First-principles data

| compound | system | functional | calculated direct band gap [eV] |
|---|---|---|---|
| Ga2Se3 | slab cut parallel to the (010) plane, about 12 Å thick, with Te for the outermost Se | HSE06@PBE | 2.109 |